Computed values

[scalar-relativistic r2SCAN] isolated neutral Se–Sb diatomic system, lowest electronic state found, classical scattering, repulsive part of the potential, vs. center-of-mass energy (remark: not checked against measurements): MTCS at 100 eV = 4.91 Å², MTCS at 300 eV = 3.10 Å², MTCS at 1000 eV = 1.73 Å², MTCS at 3000 eV = 0.904 Å²
[harmonic transition-state theory on RPBE//rev-vdW-DF2] reaction (EtCp)* → cyclo[C(CHCH3)CHCHCHCH]* + H* on Ru/Si-terminated CsCl-type RuSi(110): log10 of the forward rate constant in s⁻¹ at 200 °C = 8.8, log10 of the forward rate constant in s⁻¹ at 300 °C = 9.6, log10 of the forward rate constant in s⁻¹ at 400 °C = 10.2, log10(k_rev/s⁻¹) at 300 °C, per site at unit coverages = 9.9
[PBE0-D3(BJ) on r2SCAN+rVV10 geometries] SiN:H (Si-rich, amorphous, H content 13 at.%, model Si52N56H16), reaction Si-N + H2O → Si-OH + H-N of one molecule with one Si-N bond, at one 1.78 Å bond selected for its low-energy transition state, attacked Si coordinated to 3 N and 1 Si, leaving N to 3 Si at 103° and 113° to that bond (remark: not checked against measurements; the glass is a bond-switching model): energy of the unreacted molecule adjacent to the bond vs. the isolated molecule and guest-free glass = -0.58 eV
[transition-state theory on r2SCAN+rVV10] amorphous Si3N4 with surface densities of 4.3 NH2 and 4.3 NH per nm², bis(ethylcyclopentadienyl)ruthenium adsorbed on a full inhibitor layer of methanesulfonic acid (bound by MeSO3H + NH2* → CH3SO3* + NH3; 3.4 per nm²), less one molecule per cell,, slab cell with a surface area of 1.16 nm² (remark: not checked against measurements; one patch of a glass that a learned potential made; the slab has a lower form; with estimated vibrations): Arrhenius parameter Ea of molecular desorption at 250 °C = 0.77 eV, log10 of the frequency factor for molecular desorption in s⁻¹ at 250 °C = 18.2, lg(k_des/s⁻¹), molecular desorption, T = 150 °C = 9.0, lg(k_des/s⁻¹), molecular desorption, T = 250 °C = 10.8, lg(k_des/s⁻¹), molecular desorption, T = 350 °C = 12.0
[ωB97M-V//ωB97X-D3(BJ)] gas-phase dissociation n-C6H14 → nBu + C2H5, parent molecule: hexane (remark: not checked against measurements): bond dissociation energy (BDE) at 0 K = 3.72 eV
[transition-state theory on r2SCAN+rVV10] bare Ru(0001) surface, reaction [C3H7O]* + Hf(NMe2)4 → NMe2* + [C3H7O]Hf(NMe2)3 (Hf(NMe2)4 = tetrakis(dimethylamido)hafnium) at a full inhibitor layer of isopropanol (bound by iPrOH → C3H7O* + ½ H2; 3.8 per nm²), 10 Pa gas pressure, 1.57 nm² cell (remark: not checked against measurements; from a constrained structure, not a true saddle; the top may be a constrained point on the way into the layer; with estimated vibrations): log10 of the pre-exponential factor for the reaction from the adsorbed state in s⁻¹ at 250 °C = 8.6, log10(k/s⁻¹) from the adsorbed state at 250 °C = -4.3
[RPBE ΔSCF on r2SCAN+rVV10 geometries] bare TiN(100), surface Ti atom (bonded to 5 N, and to O of the adsorbate; 0.3 Å above the adsorbate-free surface's top heavy atom; one of 4 alike) beside intact adsorbed RuO4, coverage 0.86 per nm² (remark: its lab check passed, but had no case like this; partly dissociated, with a bond stretched by over 18%; its calibration, in a metal, may not carry over): Ti 2p3/2 XPS peak position on a Fermi-referenced binding-energy scale calibrated with one measured line = 455.19 eV
[r2SCAN with HSE06 band edges] baddeleyite (zirconium oxide), point defect Cl_O, 4e Wyckoff site, 3 Zr + 1 O neighbours, mean distance 2.21 Å, most favourable growth conditions, Δμ_Cl = -2.74 eV and Δμ_O = -5.42 eV relative to the elemental phases (remark: not converged with the cell's size; not checked against measurements): formation energy (charge +1, Fermi level at VBM) = -1.98 eV, formation energy (charge -1, Fermi level at VBM) = 8.04 eV, E_form (EF at midgap) = 0.62 eV
[DD-RSH-CAM] β-gallia in C2/m, point defect Zn_Ga, 4i Wyckoff site, 4 O neighbours, mean distance 1.85 Å (remark: a lower state may be missing; this method missed its lab check on levels): PL band width W(300 K) for electron capture by the 0 state = 0.75 eV
[r2SCAN-D4//ωB97X-D3(BJ)] RhF⁻ formation by electron attachment to gas-phase RhFCl with loss of a neutral chlorine atom (remark: not checked against measurements; a ground state's spin is unsure; an electronic state is unsure): thermochemical threshold at 0 K = 2.33 eV
[r2SCAN meta-GGA] C in Fd-3m, Sc on C's site, charge +1 (remark: rough, as its electronic state depends on the k-points): radial distance R of the 2 nearest C atoms from Sc = 1.84 angstrom, Sc–C bond-stretching stiffness for each of the 2 C atoms closest to Sc = 25.0 eV/Å², interatomic distance r(Sc–C) to the 3rd through 4th closest C atoms = 1.99 angstrom, radial force constant per pair for the 3rd to 4th shortest Sc–C distances = 19.6 eV/Å²
[r2SCAN meta-GGA] molecular O2 interstitial defect in amorphous InZnO (In/Zn = 1/5), charge -2, as a peroxide ion, with O bonded to Zn at 2.30 Å, Zn at 2.38 Å, In at 2.63 Å, and O bonded to Zn at 1.95 Å, Zn at 2.13 Å, In at 2.25 Å (remark: a learned potential made the glass; in a larger cell the conduction band may take its electrons): distance between the two bonded oxygen atoms = 1.496 angstrom, highest harmonic wavenumber of the defect with the host atoms frozen = 828 cm⁻¹, mean Bader atomic charge QB of the specified O atoms = -0.73 e
[r2SCAN-D4//ωB97X-D3(BJ)] reaction HfFCl3(g) + e⁻ → HfFCl2⁺(g) + Cl⁻(g) + e⁻ (remark: not checked against measurements): thermochemical threshold at 0 K = 9.56 eV
[r2SCAN meta-GGA] a-InGaZnO4 cooled at a rate of 3 × 10¹² K/s, O atom (bonded to 1 In, 1 Ga and 2 Zn; 3.90 Å from the defect) at interstitial H (charge -1; as a hydroxyl; nearest metals In at 2.5 Å, In at 2.5 Å, In at 2.7 Å, Zn at 2.8 Å and Zn at 2.8 Å) (remark: not checked against measurements; a learned potential made the glass; it may ionize in a larger cell; metals trap two of the electrons, and in HSE06 such forms are almost never as stable as charge +1; includes a lasting rearrangement of the glass; without the cell's charged background, about 0.2 eV higher per unit of positive charge; with the core hole its sign may differ): initial-state O 1s core-level shift (CLS) from the mean O binding energy in the defect-free film = 0.16 eV, O 1s binding energy shift in the initial-state approximation, relative to the same atom without the defect = 0.17 eV
[DLPNO-CCSD(T)/CBS//B3LYP-D4 plus ωB97M-V/SMD solvation] the aqueous reaction HF + SiF3(OSiF3) → SiF4 + SiF3(OH), undissociated molecules at 1 mol/L in pure water, no explicit solvent (remark: checked against only a few measurements; the continuum hydrates HF too weakly): reaction Gibbs energy ΔrG at 25 °C = -25.7 kJ/mol
[HSE06 (partly with r2SCAN force constants) + T-matrix] diamond-cubic germanium, point defect H_i, net charge +1 e (remark: not checked against measurements; rough, as an atom is too loosely held to be harmonic): frequency of resonant phonon scattering = 1.9 THz
[rev-vdW-DF2//r2SCAN+rVV10] a-SiO2 with a surface OH coverage of 4.1 per nm², reaction [C4H10O2Si]H* + MoCl5 → [C4H10O2Si]MoCl4* + HCl at a full inhibitor layer of butyltrihydroxysilane (bound by Si(nBu)(OH)3 + H* → SiC4H11O2* + H2O; 2.8 per nm²), slab cell with a surface area of 1.45 nm² (remark: not checked against measurements; one patch of a glass that a learned potential made; the separated products may be too high; the slab has a lower form): ΔE_rxn (separated reactants → separated products) = -0.09 eV
[LAK + Landauer transport] asymmetric 52.2° grain boundary (5 -11 3)/(-5 -9 7) (Σ31) in fluorite CoSi2 (remark: the same calculation in r2SCAN missed its lab check on pure metals' clean boundaries; may depend on the cell's size): ASR (area-specific resistance) = 2.36 fΩ m², mean probability of electron backscattering into the (5 -11 3) grain for incidence from that grain = 65.2 %, mean probability of electron backscattering into the (-5 -9 7) grain for incidence from that grain = 65.9 %, Landauer conductance per unit cross-sectional area = 0.2777 ×10¹⁵ S/m²
[PBEsol ΔSCF on HSE06 geometries] o-phase HfO2(100) on an amorphous Al2O3 layer, Al atom (bonded to 5 O at 1.80 to 1.92 Å; 0.8 Å into the amorphous Al2O3 from the interface) in a stack (remark: atoms' shifts narrowly missed their lab check; one small model of the interface; the frozen core made Al's shifts 12% off in test molecules): Al 2p BE shift (reference: mean peak position inside the amorphous Al2O3 film) = -0.12 eV, Al 2p BE shift due to initial-state effects, relative to the average BE inside the a-Al2O3 layer = 0.12 eV, final-state part of the Al 2p CLS (vs. a-Al2O3 interior mean) = -0.24 eV
[r2SCAN-D4/SMD//B3LYP-D4] aqueous oxidation of the Si-B bond of Si(OH)3-BH3⁻ (a cluster model of boron-doped silicon) by peracetic acid, etchant conc. 1 M, single-step oxidation, 3 added explicit H₂O (remark: this method missed its lab check): ΔGRC relative to isolated reactants (T = 25 °C) = 10.4 kJ/mol, Gibbs energy of activation Δ‡G at 25 °C referenced to the separated reactants (Si–O and B–O bond making, Si–B and O–O bond breaking) = 46.7 kJ/mol, G(product complex) − G(separated reactants) at 25 °C = -489.0 kJ/mol
[r2SCAN+rVV10] adsorbed AlCl3 on rutile TiO2(110) after chlorination to 2.6 terminal plus 2.6 bridging Cl per nm², non-dissociative adsorption, θ = 0.87 nm⁻² (remark: not checked against measurements; depends on the slab's thickness): ΔE_ads relative to ½ Al2Cl6(g) = -1.05 eV
[ωB97M-V//PBE0-D3(BJ)] gas-phase reaction SiMe2(OMe)2 + HF → SiMe2F(OMe) + MeOH (remark: not checked against measurements): enthalpy change of the reaction at 298 K = -42.3 kJ/mol, free energy change ΔG for the reaction at 298 K, 1 bar = -51 kJ/mol, free energy change ΔG for the reaction at 500 K, 1 bar = -57 kJ/mol, free energy change ΔG for the reaction at 700 K, 1 bar = -63 kJ/mol
[ωB97X-D3(BJ)] gaseous BH3(NMe3)⁺, doublet, cation of: trihydrido(trimethylamine)boron: B partial atomic charge (Hirshfeld) = 0.14 e, q_min (Hirshfeld, one terminal H on central B) = -0.03 e, highest Hirshfeld charge on a terminal H atom bonded to the central B = 0.10 e, Hirshfeld charge on the trimethylamine ligand = 0.69 e, Hirshfeld spin population on the B atom = 0.44, lowest net Hirshfeld spin on a single-atom hydrogen ligand of the boron center = 0.02
[r2SCAN+rVV10] a-HfO2 with a surface OH coverage of 6.7 per nm², reaction O-H* + Hf(NMe2)4 → O-Hf(NMe2)3* + HNMe2 (Hf(NMe2)4 = tetrakis(dimethylamido)hafnium) at a full inhibitor layer of acetylacetone (enol) (bound by Hacac + OH* → C5H7O2* + H2O; 3.3 per nm²), less one molecule per cell,, slab cell with a surface area of 1.19 nm² (remark: a surface atom is drawn up, over an unknown barrier; an unconfirmed saddle; one patch of a glass that a learned potential made): Bader charge on the reacting O atom in the transition state = -1.32 e, Bader charge on the reacting H atom in the transition state = 0.55 e, Bader charge on the reacting Hf atom in the transition state = 2.51 e, Bader charge on the reacting N atom in the transition state = -1.26 e
[optB88-vdW//rev-vdW-DF2] the reaction SiF3N(CH3)2* → N(CH3)2* + SiF3* on Si-terminated NiSi2(111) (remark: the same calculation in rev-vdW-DF2 missed its lab check): forward barrier Ea,fwd, referenced to the adsorbed reactant = 0.75 eV, transition-state energy referenced to the vapour-phase reactant = 0.15 eV
[r2SCAN meta-GGA] Pca2₁ HfO2 with 12.5% Er on cation sites, compensated by vacancies on 3.12% of O sites, stress-free, single Hf28Er4O62 special quasirandom structure, collective polarization reversal through the Pbcm intermediate with oxygen crossing the cation planes (remark: the same calculation in r2SCAN+rVV10 missed its lab check; real films switch at far lower fields): intrinsic Ec from the steepest slope of the path (forward) = 24.6 MV/cm, backward intrinsic coercive field (maximum-slope estimate from the switching path) = 31.0 MV/cm
[CCSD(T)//ωB97X-D3(BJ)] reaction InI2(g) → InI(g) + I(g) (remark: not checked against measurements): bond dissociation energy (BDE) at 0 K = 0.90 eV
[PBE0-D3(BJ)] gas-phase reaction Ir(acac)(CO)2 → Ir(CO)2 + acac, acac: acetylacetonate (remark: not checked against measurements; spin-orbit coupling is treated only roughly): molar reaction enthalpy at 298 K = 432.6 kJ/mol, ΔS_rxn (298 K, 1 bar) = 209 J/(mol K)
[ωB97M-V/SMD//B3LYP-D4] the aqueous cleavage of the Al-O bond of Al(OH)2(H2O)-OAl(OH)2(H2O) (a cluster model of Al2O3) by H2O2 (keeping its O-O bond), 3 further explicit waters, etchant at 1 mol/L, a path on which the metal first binds the new group (remark: this method missed its lab check; includes the metal's uptake of water; the metal may hold too few waters; forms with a further bridge, which can be much lower, were left out): electronic energy ΔE of the prereaction complex referenced to the free reactants = -81.6 kJ/mol, relative electronic energy of TS1 (Al–O bond forming, separated reactants = 0) = -66.0 kJ/mol, ΔEel(INT1, bond intact, new non-aqua ligand on the metal) vs. separated reactants = -80.6 kJ/mol, ΔE(TS2, H transfer) relative to separated reactants = -50.5 kJ/mol, electronic energy ΔE of intermediate 2 measured from the isolated reactants, with the bond retained and a new non-aqua ligand on the metal = -79.7 kJ/mol, relative electronic energy of TS3 (Al-O scission, separated reactants set to zero) = -32.2 kJ/mol
[harmonic transition-state theory on RPBE//rev-vdW-DF2] reaction Al(Me-amd)(CH3)2* → Al(CH3)2* + Me-amd* on Cu(111), Me-amd: N,N'-dimethylacetamidinate: log10(k_rev/s⁻¹) at 300 °C, per site at unit coverages = 9.9, log10 of the reaction probability per gas-surface collision at 300 °C = -18.7
[RPBE] tin at the coincidence-lattice interface of rhodium (111) with the aluminum-terminated (0001) face of α-phase Al2O3, area per solute 0.75 nm², supercell with 3:1 surface cells, rotation angle 30°, in-plane strains in Al2O3 of -2.2% and -2.2% (remark: not checked against measurements; an idealized interface, with no sites tried inside the Al2O3; the cell's two interfaces act on each other across the thin layer; a lower structure may exist; a lower, rearranged form isn't counted): lowest segregation energy, referenced to a substitutional site in bulk Rh (negative values favour segregation) = -0.21 eV
[ωB97M-V//ωB97X-D3(BJ)] gaseous Mo(OMe)4⁻, quartet, anion of: tetramethoxomolybdenum (remark: a ground state's spin is unsure): doublet–quartet electronic energy gap (ED − EQ) = 0.07 eV